Crystal; Space group; Case; Method; Remark; Result
Pb4ZnS4Se; R3m; -; r2SCAN+rVV10; -; effective mass of electrons 0.81 m₀
NbVRu; Cm; -; AM05; doubtful: it includes the strain energy of another functional's geometry; V2Ru–Nb2Ru mixing energy (I4/mmm endmembers as reference) 43.79 meV per atom
YTeH; C2/m; -; TASK; -; calculated VBM–CBM gap 0.92 eV
Heusler MnCo2Si; Fm-3m; ε_biax = +1% in the (001) plane; HSE06; -; lowest Γ-point phonon frequency excluding acoustic modes (imaginary reported as negative) 265.5 cm-1